Computed values

initially bare NiAl(110), after adsorbing 17.3 F per nm² (0.92 nm² cell) was studied in r²SCAN+rVV10 (remark: a rebuilt layer, which a real surface needn't reach), where its broken back-bond count per simulation cell equals 38.
Within r²SCAN+rVV10, initially bare Si0.5Ge0.5(100), with buckled dimers (p(2×2)), after adsorbing 6.5 HF per nm² (lateral cell area of 1.23 nm²) (remark: a rebuilt layer, which a real surface needn't reach; one random arrangement of the alloy) is found to have a broken back-bond count per simulation cell of 11.
Within r²SCAN+rVV10, bare buckled-dimer Si(100), p(2×2) cell, following HF adsorption to 1.7 × 10¹⁴ molecules cm⁻² (lateral cell area of 1.18 nm²) is found to have a broken back-bond count per simulation cell of 0.0.
Within r²SCAN+rVV10, rearranged bare monoclinic HfO<sub>2</sub>(001) after replacement of 5.7 O/nm² with 2 Br each (lateral cell area of 1.05 nm²) (remark: a rebuilt layer, which a real surface needn't reach) is found to have a broken back-bond count per simulation cell of 5.
Within r²SCAN+rVV10, initially bare Al(100), after adsorbing 3.1 F per nm² (1.27 nm² cell) (remark: a rebuilt layer, which a real surface needn't reach) is found to have a broken back-bond count per simulation cell of 8.
Within r²SCAN+rVV10, a-TiO<sub>2</sub>(101) (a = anatase), initially bare, with 3.4 O per nm² each replaced by 2 Br (lateral cell area of 1.16 nm²) is found to have a broken back-bond count per simulation cell of 0.0.
Cl/Pt(110) with 18.4 Cl atoms nm⁻² adsorbed on the originally clean surface (lateral cell area of 0.87 nm²) was studied in r²SCAN+rVV10 (remark: a rebuilt layer, which a real surface needn't reach; its electronic state is in doubt; r2SCAN+rVV10's magnetism here may be an artefact), where its broken back-bond count per simulation cell equals 32.
Within r²SCAN+rVV10, I/Cu(110) with 5.6 I atoms nm⁻² adsorbed on the originally clean surface (lateral cell area of 0.72 nm²) is found to have a broken back-bond count per simulation cell of 0.0.
Within r²SCAN+rVV10, a MgO(100) slab with 5.7 HBr per nm² adsorbed on its originally bare surface (lateral cell area of 1.41 nm²) (remark: a rebuilt layer, which a real surface needn't reach) is found to have a broken back-bond count per simulation cell of 10.
Within r²SCAN+rVV10, O-doped monolayer MoS<sub>2</sub>, O substituting for S at 2.9 nm⁻² (lateral cell area of 1.40 nm²) is found to have a broken back-bond count per simulation cell of 0.0.
initially bare wurtzite ZnO(10-10), after replacing 3.0 O per nm² by 2 Br each (1.34 nm² cell) was studied in r²SCAN+rVV10 (remark: a rebuilt layer, which a real surface needn't reach), where its broken back-bond count per simulation cell equals 1.
Within r²SCAN+rVV10, Cl/Ag(100) with 3.0 Cl atoms nm⁻² adsorbed on the originally clean surface (lateral cell area of 1.33 nm²) is found to have a broken back-bond count per simulation cell of 0.0.
initially bare Ni(111), after adsorbing 4.8 H per nm² (0.62 nm² cell) was studied in r²SCAN+rVV10, where its broken back-bond count per simulation cell equals 0.0.
Within r²SCAN+rVV10, F/W(110) with 21.2 F atoms nm⁻² adsorbed on the originally clean surface (lateral cell area of 0.85 nm²) (remark: a rebuilt layer, which a real surface needn't reach) is found to have a broken back-bond count per simulation cell of 6.
Within r²SCAN+rVV10, β-Si3N4(0001) with 6.0 OH and 6.0 NH per nm², after replacing 6.0 OH per nm² by F (1.50 nm² cell) (remark: the starting surface has a lower form) is found to have a broken back-bond count per simulation cell of 0.0.
the otherwise clean, siloxane-terminated (0001) surface of α-quartz SiO<sub>2</sub> at an adsorbed HF coverage of 0.7 nm⁻² (lateral cell area of 1.44 nm²) was studied in r²SCAN+rVV10 (remark: a rebuilt layer, which a real surface needn't reach), where its broken back-bond count per simulation cell equals 1.